An O atom (bonded to 1 In and 2 Ga; 3.21 Å from the defect) at interstitial H (charge -1; as H on metal; nearest metals Zn at 1.7 Å, Zn at 1.8 Å, Zn at 2.9 Å, In at 3.0 Å and Ga at 3.6 Å) in low-density non-crystalline InGaZnO4 (mass density 5.24 g/cm³) was studied in HSE06 on r2SCAN geometries (remark: such values missed their lab check; a learned potential made the glass; usually not the lowest form at this charge; includes a lasting rearrangement of the glass), where its quadrupole coupling C_Q of ¹⁷O equals 6.50 MHz.
Within PBE0-D3(BJ)//ωB97X-D3(BJ), the gas-phase dissociative ionization e⁻ + GaMe(NCO) → GaMe + NCO⁺ + 2 e⁻ (remark: not checked against measurements) is found to have a thermochemical threshold energy at 0 K of 14.68 eV.
The H interstitial adjacent to a substitutional P impurity at the Si site in beta-silicon nitride (charge +1, spin 1/2, about C1 symmetry) was studied in r2SCAN on HSE06 geometries (remark: this charge is never the stable one), where its net spin on all the H atoms equals 0.80 electrons, its net spin on all the N atoms equals 0.20 electrons, its net spin on all the P atoms equals 0.00 electrons and its net spin on all the Si atoms equals 0.00 electrons.
Within r2SCAN meta-GGA, the 18 In atoms in amorphous In-Ga-Zn-O (In:Ga:Zn = 1:1:2) (defect-free, quenched sample 6) (remark: such values missed their lab check, which had only other elements; a learned potential made the glass) is found to have a mean size of the quadrupole coupling C_Q of ¹¹⁵In (over all) of 199 MHz, a mean size of the quadrupole coupling C_Q of ¹¹⁵In (over the 8 bonded to 5 O) of 221 MHz and a mean size of the quadrupole coupling C_Q of ¹¹⁵In (over the 10 bonded to 6 O) of 182 MHz.
rutile-phase TiO2 ((001) film strained 25% of the way to the lattice of RuO2, space group P42/mnm, the ideal rutile cell's axes a ≤ b) was studied in DFT (PBEsol) (remark: the same calculation in r2SCAN+rVV10 missed its lab check; r2SCAN+rVV10 missed a lab check of how strain shifts anatase's soft mode; undoped rutile TiO2 comes out much too soft), where its soft-mode frequency along a equals 103 cm-1, its soft-mode frequency along b equals 103 cm-1, its soft-mode frequency along c equals 77 cm-1, its soft-mode share of the ionic permittivity along a equals 0.99, its soft-mode share of the ionic permittivity along b equals 0.99 and its soft-mode share of the ionic permittivity along c equals 1.
Within ωB97X-D3(BJ), the reactant complex of the gas-phase reaction Ru(C2H5)Cp(CO) + Si(OH)(OSiH3)3 → RuH(OSi(OSiH3)3)(C2H5)Cp(CO) (singlet; second reactant: a molecular model of a lone silanol; surface modeled: silica) is found to have a H-O distance (bond that the reaction breaks) of 0.98 Å, a H-O Mayer bond order (bond that the reaction breaks) of 0.86, a Ru-H distance (bond that the reaction forms) of 2.53 Å, a Ru-H Mayer bond order (bond that the reaction forms) of 0.04, a Ru-O distance (bond that the reaction forms) of 3.48 Å and a Ru-O Mayer bond order (bond that the reaction forms) of 0.00.
An In atom (bonded to 5 O; 3.75 Å from the defect) at interstitial H (charge -1; as H on metal; nearest metals In at 1.8 Å, Ga at 2.7 Å, In at 2.9 Å, Ga at 3.3 Å and Ga at 3.7 Å) in amorphous In-Ga-Zn-O (In:Ga:Zn = 2:2:1) was studied in LAK on r2SCAN geometries (remark: such values missed their lab check, which had only other elements; a learned potential made the glass; usually not the lowest form at this charge; includes a lasting rearrangement of the glass), where its quadrupole coupling C_Q of ¹¹⁵In equals 139 MHz.
Within HSE06-D3(BJ)//r2SCAN+rVV10, the etch step (*Si)3SiCl + HCl(g) → (*Si)2SiCl2 + *SiH (HCl breaking the Si-Si back bond) on Si(111) terminated with one Cl per outermost Si atom (1.15 nm² cell) (remark: not checked against measurements; other bonds change too) is found to have a reaction energy (from the separated reactants to the product) of 1.11 eV.
The reaction O-H* + Ru(cymene)(chd) → O-Ru(cymene)(chd·H)* (Ru(cymene)(chd) = (1,3-cyclohexadiene)(p-cymene)ruthenium) at a full inhibitor layer of acetic acid (bound by AcOH + OH* → C2H3O2* + H2O; 3.4 per nm²), less one molecule per cell, on a-SiO2 (4.1 OH/nm²) (1.45 nm² cell) was studied in r2SCAN+rVV10 (remark: an unconfirmed saddle; one patch of a glass that a learned potential made; the slab has a lower form), where its reacting H-C distance at the transition state equals 1.35 Å, its reacting Ru-O distance at the transition state equals 3.20 Å, its reacting O-H distance at the transition state equals 1.42 Å and its reacting Ru-C distance at the transition state equals 2.28 Å.
interstitial O in a non-crystalline In-Ga-Zn mixed oxide (In:Ga:Zn = 4:2:3 by moles of metal) (at a site where it rests at charge 0 as a peroxide ion, with O bonded to Ga at 1.96 Å, In at 2.19 Å, and O bonded to In at 2.09 Å, Zn at 2.19 Å, In at 2.64 Å) was studied in r2SCAN meta-GGA (remark: a learned potential made the glass; not checked against measurements, and a related check on crystals missed; one site in one model; includes a lasting rearrangement of the glass), where its transition level above valence band (0/-2) equals 0.34 eV.
Within scalar-relativistic CCSD(T), an isolated pair of neutral Te and W atoms (lowest electronic state found, spin-unrestricted) (remark: less sure, as one determinant describes the pair poorly; unlike r2SCAN's) is found to have a net number of unpaired spins (2 Å apart) of 2 and a net number of unpaired spins (2.2 Å apart) of 2.
the reaction Ru(EtCp)(dmpd)* + O* → Ru(cyclo[C(CH2CH2)CHCHCHCH])(dmpd)* + OH* on Ru(10-11) (dmpd: 2,4-dimethylpentadienyl) was studied in rev-vdW-DF2 (remark: this method missed its lab check), where its activation barrier from the separately adsorbed reactants equals 1.50 eV.
Within scalar-relativistic MP2, a pair of neutral Br and In atoms in vacuum (lowest electronic state found, relative to the separate atoms) (remark: not checked against measurements) is found to have an interaction energy (1 Å apart) of 197.1 eV, an interaction energy (1.1 Å apart) of 125.0 eV, an interaction energy (1.2 Å apart) of 80.91 eV, an interaction energy (1.3 Å apart) of 52.85 eV, an interaction energy (1.4 Å apart) of 34.33 eV and an interaction energy (1.5 Å apart) of 21.80 eV.
Within PBE0-D3(BJ)//ωB97X-D3(BJ), the gas-phase ion-pair formation e⁻ + HfF(NMe2) → Hf(NMe2)⁺ + F⁻ + e⁻ (remark: not checked against measurements) is found to have a thermochemical threshold energy at 0 K of 9.37 eV.
An O atom (bonded to 1 P at 1.61 Å and 1 Si at 1.62 Å with an angle of 143°; bonded to the added P; 4.2 Å into the amorphous SiO2 from the interface) at a Si dangling bond (backed by three O) with P in place of the Si (charge 0; 3.1 Å into the amorphous SiO2 from the interface) in a stack of SiO2/Si(001) stack was studied in PBEsol ΔSCF on HSE06 geometries (remark: atoms' shifts narrowly missed their lab check; one small model of the interface), where its core-level O 1s binding-energy shift (relative to the mean line inside the amorphous SiO2 without the defect) equals -0.22 eV, its initial-state part of the O 1s shift (relative to the mean line inside the amorphous SiO2 without the defect) equals 0.18 eV and its final-state (screening) part of the O 1s shift (relative to the mean line inside the amorphous SiO2 without the defect) equals -0.40 eV.
the gas-phase dissociation GeF4(NH3)⁺ (in loosely held pieces) → GeF4 + NH3⁺ was studied in ωB97M-V//ωB97X-D3(BJ) (remark: not checked against measurements), where its dissociation energy at 0 K equals 0.41 eV.